Relaxed structures from a DFT study of an ordered monolayer of the carboxylic acid C7HF5O2 (R-COOH → RCOO* + ½ H2, R = pentafluorophenyl) on bare Ir(111)

They can include metastable forms, forms that only their symmetry keeps from distorting, and reference structures, such as a clean host or a free molecule. Many lattices were held, and may come from another functional. Learned potentials proposed many of the starting structures, and made any amorphous part.

A slab (14 C, 10 F, 32 Ir and 4 O atoms), relaxed in rev-vdW-DF2 with the first 16 atoms held:
60
Lattice="-8.1328 4.6954 0 -2.7109 -4.6954 0 0 0 30" pbc="T T F"
Ir -2.711 -3.13 1
Ir -6.777 -0.783 1
Ir -4.066 -0.783 1
Ir -1.355 -0.783 1
Ir -8.133 1.565 1
Ir -5.422 1.565 1
Ir -2.711 1.565 1
Ir -6.777 3.913 1
Ir -5.422 -1.565 3.213
Ir -2.711 -1.565 3.213
Ir -9.488 0.783 3.213
Ir -6.777 0.783 3.213
Ir -4.066 0.783 3.213
Ir -1.355 0.782 3.213
Ir -8.133 3.13 3.213
Ir -5.422 3.13 3.213
Ir -6.767 -2.353 5.424
Ir -4.063 -2.349 5.432
Ir -5.413 -0.006 5.422
Ir -9.479 2.343 5.422
Ir -6.775 2.345 5.431
Ir -8.123 4.688 5.425
Ir -8.142 0.005 5.455
Ir -2.719 0.004 5.455
Ir -2.698 -3.138 7.585
Ir -6.787 -0.776 7.585
Ir -1.365 -0.777 7.586
Ir -5.408 1.558 7.584
Ir -5.423 -3.118 7.668
Ir -4.075 -0.783 7.667
Ir -8.136 1.574 7.668
Ir -6.788 3.909 7.669
O -5.276 -2.962 9.768
O -4.164 -0.96 9.767
O -8.032 1.742 9.769
O -6.83 3.692 9.769
C -4.674 -1.986 10.331
C -7.388 2.69 10.332
F -2.338 -1.093 11.75
C -4.53 -2.065 11.809
F -6.99 0.222 11.758
C -7.247 2.607 11.811
F -10.186 0.281 12.078
F -3.982 1.637 12.083
C -3.368 -1.613 12.452
C -7.055 1.376 12.457
C -5.526 -2.635 12.615
C -7.253 3.756 12.614
C -3.202 -1.729 13.829
C -6.865 1.296 13.833
C -5.376 -2.752 13.993
C -7.074 3.69 13.991
F -2.059 -1.305 14.412
F -6.655 0.097 14.42
C -4.208 -2.301 14.606
C -6.873 2.455 14.607
F -9.825 0.12 14.736
F -3.657 1.414 14.742
F -4.054 -2.412 15.933
F -6.693 2.382 15.933

A slab (14 C, 10 F, 32 Ir and 4 O atoms), relaxed in rev-vdW-DF2 with the first 16 atoms held:
60
Lattice="-10.8437 0 0 0 -4.6954 0 0 0 30" pbc="T T F"
Ir -8.133 -3.13 1
Ir -5.422 -3.13 1
Ir -2.711 -3.13 1
Ir 0 -3.13 1
Ir -9.488 -0.783 1
Ir -6.777 -0.783 1
Ir -4.066 -0.783 1
Ir -1.355 -0.783 1
Ir -9.488 -3.913 3.213
Ir -6.777 -3.913 3.213
Ir -4.066 -3.913 3.213
Ir -1.355 -3.913 3.213
Ir -8.133 -1.565 3.213
Ir -5.422 -1.565 3.213
Ir -2.711 -1.565 3.213
Ir 0 -1.565 3.213
Ir -2.719 -4.695 5.421
Ir -6.764 -2.356 5.428
Ir -9.488 -2.347 5.432
Ir -1.347 -2.348 5.42
Ir -8.146 -0.009 5.428
Ir -5.422 0 5.432
Ir -10.836 -4.683 5.455
Ir -4.074 -2.335 5.456
Ir -8.106 -3.14 7.586
Ir -2.682 -3.122 7.586
Ir -6.804 -0.793 7.586
Ir -1.384 -0.773 7.586
Ir -5.426 -3.137 7.661
Ir -0.001 -3.116 7.659
Ir -9.485 -0.79 7.661
Ir -4.065 -0.767 7.659
O -5.313 -3.308 9.754
O -10.741 -2.939 9.756
O -9.598 -0.963 9.754
O -4.173 -0.592 9.754
C -4.745 -4.299 10.328
C -10.168 -1.952 10.329
C -4.746 -4.3 11.816
C -10.169 -1.949 11.817
F -1.081 -3.594 11.964
F -6.492 -2.645 11.959
F -3 -1.261 11.962
F -8.412 -0.305 11.96
C -5.609 -3.469 12.558
C -0.195 -2.772 12.561
C -9.301 -1.123 12.559
C -3.884 -0.435 12.559
C -5.611 -3.463 13.95
C -0.2 -2.772 13.953
C -9.301 -1.115 13.951
C -3.884 -0.441 13.951
F -1.046 -3.582 14.625
F -6.449 -2.644 14.62
F -3.048 -1.26 14.623
F -8.457 -0.303 14.622
C -4.749 -4.3 14.654
C -10.174 -1.941 14.656
F -4.75 -4.302 15.994
F -10.176 -1.936 15.996

A slab (14 C, 10 F, 32 Ir and 4 O atoms), relaxed in rev-vdW-DF2 with the first 16 atoms held:
60
Lattice="-2.7109 9.3909 0 -5.4218 0 0 0 0 30" pbc="T T F"
Ir -5.422 1.565 1
Ir -2.711 1.565 1
Ir -4.066 3.913 1
Ir -1.356 3.913 1
Ir -5.422 6.261 1
Ir -2.711 6.261 1
Ir -6.777 8.608 1
Ir -4.066 8.608 1
Ir -4.066 0.782 3.213
Ir -1.355 0.782 3.213
Ir -5.422 3.13 3.213
Ir -2.711 3.13 3.213
Ir -6.777 5.478 3.213
Ir -4.066 5.478 3.213
Ir -5.422 7.826 3.213
Ir -2.711 7.826 3.213
Ir -5.421 0.006 5.42
Ir -2.708 0.009 5.426
Ir -5.427 4.684 5.427
Ir -2.722 4.681 5.425
Ir -6.766 7.031 5.415
Ir -4.072 7.038 5.413
Ir -1.354 2.33 5.465
Ir -4.067 2.352 5.469
Ir -1.378 3.92 7.591
Ir -2.688 6.274 7.587
Ir -6.78 8.573 7.581
Ir -4.059 8.594 7.596
Ir -5.419 1.543 7.675
Ir -2.708 1.549 7.667
Ir -4.069 3.952 7.671
Ir -5.42 6.271 7.656
O -2.901 1.456 9.746
O -5.189 1.384 9.762
O -4.216 4.158 9.783
O -5.293 6.174 9.753
C -4.038 1.332 10.314
C -4.754 5.176 10.338
F -4.724 9.113 11.591
C -4.001 1.056 11.775
C -4.76 5.216 11.825
F -6.771 6.533 11.915
F -2.743 3.932 11.98
F -5.997 2.312 12.18
C -2.974 0.287 12.349
C -5.767 5.883 12.542
C -4.984 1.551 12.643
C -3.773 4.563 12.58
C -2.923 0.044 13.718
C -5.801 5.879 13.933
C -4.938 1.326 14.016
C -3.795 4.549 13.971
F -4.638 8.681 14.236
C -3.903 0.566 14.56
F -6.789 6.526 14.587
F -2.831 3.901 14.658
C -4.816 5.209 14.655
F -5.882 1.858 14.822
F -3.853 0.339 15.879
F -4.844 5.206 15.994

A slab (14 C, 10 F, 40 Ir and 4 O atoms), relaxed in rev-vdW-DF2 with the first 20 atoms held:
68
Lattice="-13.5546 0 0 0 -4.6954 0 0 0 30" pbc="T T F"
Ir -10.844 -3.13 1
Ir -8.133 -3.13 1
Ir -5.422 -3.13 1
Ir -2.711 -3.13 1
Ir 0 -3.13 1
Ir -12.199 -0.783 1
Ir -9.488 -0.783 1
Ir -6.777 -0.783 1
Ir -4.066 -0.783 1
Ir -1.355 -0.783 1
Ir -12.199 -3.913 3.213
Ir -9.488 -3.913 3.213
Ir -6.777 -3.913 3.213
Ir -4.066 -3.913 3.213
Ir -1.355 -3.913 3.213
Ir -10.844 -1.565 3.213
Ir -8.133 -1.565 3.213
Ir -5.422 -1.565 3.213
Ir -2.711 -1.565 3.213
Ir 0 -1.565 3.213
Ir -12.197 -2.352 5.434
Ir -9.5 -2.354 5.428
Ir -6.777 -2.352 5.408
Ir -4.064 -2.35 5.436
Ir -1.365 -2.358 5.427
Ir -13.541 -0.015 5.435
Ir -8.134 -0.004 5.406
Ir -5.406 -0.009 5.434
Ir -10.851 -4.693 5.457
Ir -2.717 -4.689 5.458
Ir -8.12 -3.14 7.609
Ir -5.465 -3.137 7.596
Ir -0.027 -3.142 7.593
Ir -9.442 -0.777 7.596
Ir -6.787 -0.788 7.61
Ir -1.325 -0.776 7.592
Ir -10.824 -3.122 7.658
Ir -2.714 -3.111 7.686
Ir -12.197 -0.794 7.686
Ir -4.085 -0.785 7.659
O -10.937 -3.003 9.735
O -3.963 -0.899 9.733
O -2.844 -2.889 9.795
O -12.074 -1.024 9.791
C -11.525 -2.041 10.337
C -3.395 -1.872 10.338
C -11.567 -2.144 11.82
C -3.377 -1.772 11.822
F -9.81 -3.791 11.912
F -5.193 -0.19 11.887
F -1.547 -3.309 12.031
F -13.352 -0.549 12.008
C -10.728 -3.026 12.531
C -4.254 -0.917 12.519
C -2.46 -2.498 12.601
C -12.471 -1.388 12.587
C -10.791 -3.144 13.917
C -4.209 -0.79 13.905
C -2.419 -2.394 13.988
C -12.53 -1.485 13.974
F -5.058 -4.651 14.537
F -9.978 -4.005 14.561
C -11.693 -2.371 14.646
C -3.289 -1.529 14.647
F -1.529 -3.121 14.696
F -13.403 -0.727 14.669
F -11.755 -2.479 15.98
F -3.244 -1.411 15.98

A slab (14 C, 10 F, 40 Ir and 4 O atoms), relaxed in rev-vdW-DF2 with the first 20 atoms held:
68
Lattice="1.3555 11.7386 0 -5.4218 0 0 0 0 30" pbc="T T F"
Ir -2.711 1.565 1
Ir 0 1.565 1
Ir -4.066 3.913 1
Ir -1.355 3.913 1
Ir -2.711 6.261 1
Ir 0 6.261 1
Ir -4.066 8.608 1
Ir -1.355 8.608 1
Ir -2.711 10.956 1
Ir 0 10.956 1
Ir -4.066 0.782 3.213
Ir -1.355 0.782 3.213
Ir -2.711 3.13 3.213
Ir 0 3.13 3.213
Ir -4.066 5.478 3.213
Ir -1.355 5.478 3.213
Ir -2.711 7.826 3.213
Ir 0 7.826 3.213
Ir -4.066 10.173 3.213
Ir -1.355 10.173 3.213
Ir -4.063 2.344 5.411
Ir -1.349 2.359 5.441
Ir -2.702 4.69 5.427
Ir 0.005 4.696 5.438
Ir -1.355 7.035 5.433
Ir -2.723 9.382 5.424
Ir -0.003 9.385 5.437
Ir -1.34 11.729 5.437
Ir 1.349 11.732 5.426
Ir -4.084 7.042 5.459
Ir -2.716 1.567 7.61
Ir 0.019 1.571 7.61
Ir -4.044 3.889 7.605
Ir -2.732 6.266 7.594
Ir -1.386 8.609 7.597
Ir -2.686 10.976 7.595
Ir -1.351 3.908 7.669
Ir -0.015 6.256 7.672
Ir -4.069 8.62 7.665
Ir 0.006 10.969 7.675
O -1.277 4.1 9.768
O -0.226 6.131 9.776
O -4.145 8.798 9.758
O 0.198 10.815 9.78
C -0.826 5.151 10.336
C 0.788 9.827 10.336
F -3.086 3.961 11.688
C -1.065 5.257 11.8
F -2.447 8.59 11.774
C 0.947 9.885 11.813
F -1.041 11.198 12.1
F -4.52 6.579 12.152
C -2.178 4.649 12.407
C -3.402 9.25 12.463
C -0.219 6.001 12.637
C 0.037 10.581 12.627
C -2.428 4.778 13.771
C -3.254 9.296 13.844
C -0.459 6.14 13.999
C 0.174 10.632 14.011
F -3.519 4.199 14.316
F -2.211 8.67 14.436
C -1.571 5.529 14.572
C -4.177 9.986 14.626
F 0.392 6.848 14.771
F -0.736 11.287 14.76
F -1.817 5.665 15.883
F -4.041 10.02 15.958

A slab (14 C, 10 F, 40 Ir and 4 O atoms), relaxed in rev-vdW-DF2 with the first 20 atoms held:
68
Lattice="-8.1328 -4.6954 0 1.3555 -7.0432 0 0 0 30" pbc="T T F"
Ir -6.777 -10.174 1
Ir -5.422 -7.826 1
Ir -2.711 -7.826 1
Ir -6.777 -5.478 1
Ir -4.066 -5.478 1
Ir -1.355 -5.478 1
Ir -5.422 -3.13 1
Ir -2.711 -3.13 1
Ir 0 -3.13 1
Ir -1.355 -0.783 1
Ir -6.777 -8.608 3.213
Ir -4.066 -8.608 3.213
Ir -5.422 -6.261 3.213
Ir -2.711 -6.261 3.213
Ir 0 -6.261 3.213
Ir -6.777 -3.913 3.213
Ir -4.066 -3.913 3.213
Ir -1.355 -3.913 3.213
Ir -2.711 -1.565 3.213
Ir 0 -1.565 3.213
Ir -5.432 -9.396 5.425
Ir -1.338 -7.058 5.435
Ir -4.068 -7.046 5.403
Ir -5.441 -4.706 5.441
Ir -2.712 -4.698 5.4
Ir -0.002 -4.698 5.43
Ir -4.069 -2.352 5.404
Ir -6.786 -7.042 5.454
Ir 1.355 -7.038 5.468
Ir -1.346 -2.346 5.454
Ir -5.367 -7.817 7.597
Ir -2.718 -7.835 7.617
Ir -4.054 -5.484 7.614
Ir -1.409 -5.485 7.593
Ir -5.396 -3.125 7.608
Ir -2.741 -3.143 7.609
Ir -6.762 -10.138 7.651
Ir -0.019 -7.825 7.666
Ir -6.758 -5.475 7.669
Ir -0.011 -3.164 7.651
O -6.994 -5.47 9.74
O -1.147 -0.802 9.739
O -6.814 -9.941 9.757
O 0.027 -3.371 9.755
C 0.672 -4.308 10.327
C -0.004 -0.786 10.311
C 0.674 -4.303 11.815
C -0.003 -0.78 11.799
F -5.107 -9.412 11.897
F -0.996 -7.302 11.944
F -5.785 -5.991 11.945
F -1.677 -3.89 11.901
C -6.276 -9.214 12.537
C 0.178 -7.58 12.54
C -6.959 -5.709 12.54
C -0.506 -4.079 12.539
C -6.263 -9.2 13.93
C 0.175 -7.572 13.934
C -6.951 -5.699 13.933
C -0.512 -4.074 13.932
F -5.118 -9.405 14.606
F -0.961 -7.311 14.609
F -5.813 -5.95 14.608
C 0.68 -4.285 14.627
F -1.655 -3.862 14.611
C 0.002 -0.76 14.635
F 0.684 -4.274 15.968
F 0.005 -0.749 15.975

A slab (7 C, 5 F, 24 Ir and 2 O atoms), relaxed in rev-vdW-DF2 with the first 12 atoms held:
38
Lattice="-8.1328 0 0 0 -4.6954 0 0 0 30" pbc="T T F"
Ir -5.422 -3.13 1
Ir -2.711 -3.13 1
Ir 0 -3.13 1
Ir -6.777 -0.783 1
Ir -4.066 -0.783 1
Ir -1.355 -0.783 1
Ir -6.777 -3.913 3.213
Ir -4.066 -3.913 3.213
Ir -1.355 -3.913 3.213
Ir -5.422 -1.565 3.213
Ir -2.711 -1.565 3.213
Ir 0 -1.565 3.213
Ir -4.067 -2.354 5.405
Ir -1.339 -2.365 5.441
Ir -8.128 -0.007 5.439
Ir -5.434 -0.012 5.434
Ir -2.711 -0.006 5.409
Ir -6.788 -2.346 5.463
Ir -5.375 -3.121 7.596
Ir -2.724 -3.137 7.612
Ir -4.051 -0.79 7.613
Ir -1.399 -0.79 7.597
Ir -0.008 -3.136 7.669
Ir -6.768 -0.77 7.668
O -8.022 -3.314 9.759
O -6.879 -0.595 9.757
C -7.452 -4.304 10.334
C -7.452 -4.306 11.82
F -1.046 -2.633 11.965
F -5.725 -1.286 11.963
C -0.173 -3.466 12.563
C -6.595 -0.45 12.561
C -0.17 -3.457 13.955
C -6.592 -0.454 13.954
F -0.994 -2.63 14.629
F -5.765 -1.28 14.627
C -7.445 -4.301 14.657
F -7.441 -4.297 15.997

A slab (7 C, 5 F, 24 Ir and 2 O atoms), relaxed in rev-vdW-DF2 with the first 12 atoms held:
38
Lattice="-1.3555 7.0432 0 -5.4218 0 0 0 0 30" pbc="T T F"
Ir -5.422 1.565 1
Ir -2.711 1.565 1
Ir -4.066 3.913 1
Ir -1.355 3.913 1
Ir -5.422 6.261 1
Ir -2.711 6.261 1
Ir -4.066 0.782 3.213
Ir -1.355 0.782 3.213
Ir -5.422 3.13 3.213
Ir -2.711 3.13 3.213
Ir -4.066 5.478 3.213
Ir -1.355 5.478 3.213
Ir -5.42 0.01 5.433
Ir -2.71 0.011 5.437
Ir -1.356 2.34 5.44
Ir -5.422 4.693 5.403
Ir -2.713 4.691 5.401
Ir -4.069 2.328 5.467
Ir -4.067 3.934 7.602
Ir -1.354 3.948 7.596
Ir -5.42 6.226 7.605
Ir -2.712 6.213 7.597
Ir -5.429 1.555 7.663
Ir -2.708 1.554 7.665
O -5.635 1.534 9.754
O -2.501 1.594 9.754
C -1.357 1.58 10.323
C -1.358 1.621 11.809
F -4.803 2.974 11.879
F -3.338 0.278 11.956
C -5.782 2.307 12.521
C -2.361 0.985 12.558
C -2.37 1.024 13.949
C -5.784 2.362 13.912
F -3.338 0.391 14.641
C -1.369 1.717 14.629
F -4.819 3.039 14.566
F -1.373 1.759 15.97

A slab (7 C, 5 F, 24 Ir and 2 O atoms), relaxed in rev-vdW-DF2 with the first 12 atoms held:
38
Lattice="-8.1328 0 0 0 -4.6954 0 0 0 30" pbc="T T F"
Ir -5.422 -3.13 1
Ir -2.711 -3.13 1
Ir 0 -3.13 1
Ir -6.777 -0.783 1
Ir -4.066 -0.783 1
Ir -1.355 -0.783 1
Ir -6.777 -3.913 3.213
Ir -4.066 -3.913 3.213
Ir -1.355 -3.913 3.213
Ir -5.422 -1.565 3.213
Ir -2.711 -1.565 3.213
Ir 0 -1.565 3.213
Ir -6.777 -2.358 5.413
Ir -4.068 -2.345 5.43
Ir -1.353 -2.346 5.432
Ir -5.408 -0.014 5.442
Ir -2.71 -0.003 5.425
Ir -0.013 -0.015 5.442
Ir -8.116 -3.134 7.614
Ir -5.439 -3.136 7.614
Ir -2.712 -3.134 7.581
Ir -6.778 -0.792 7.609
Ir -4.076 -0.788 7.672
Ir -1.347 -0.791 7.671
O -3.855 -0.807 9.776
O -1.564 -0.791 9.773
C -2.709 -0.796 10.337
C -2.706 -0.79 11.826
F -4.38 -3.784 11.908
F -1.028 -2.487 11.915
C -3.561 -4.644 12.549
C -1.84 -1.618 12.552
C -3.553 -4.621 13.941
C -1.831 -1.618 13.944
F -4.358 -3.775 14.616
F -1.015 -2.452 14.621
C -2.687 -0.766 14.641
F -2.678 -0.755 15.982
